Simulation summary

According to rev-vdW-DF2, β-InSe has an atomic volume of 30.0 Å3/atom. According to r²SCAN, Pt₈Zn(411) (I4/mmm) has a surface formation energy of 1.83 J m-2. At the HSE06 level, stannite Cu₂CdSnS₄ (I-42m) shows an a-axis lattice thermal conductivity at 300 K (BTE, HSE06) of 6.75 W/m·K, a κ_lat along the b axis at 300 K from the phonon Boltzmann equation in HSE06 of 6.75 W/m·K, a c-axis lattice thermal conductivity at 300 K from the Boltzmann transport equation with HSE06 of 5.80 W/m·K, a phonon mean free path at 50% cumulative lattice thermal conductivity at 300 K (BTE, HSE06) of 172.0 nm, an average lattice thermal conductivity without isotope scattering at 300 K from the Boltzmann transport equation using HSE06 of 6.50 W/m·K and a HSE06-BTE ratio of four-phonon to total scattering for heat-conducting modes at T = 300 K of 21.0 %. At the r²SCAN+rVV10, from the optical spectrum level, LiCa₃Te₄ (Pm-3m) (wavelength: 633, thickness: 10) shows a free-carrier plasma frequency ω_p of 1.94 eV.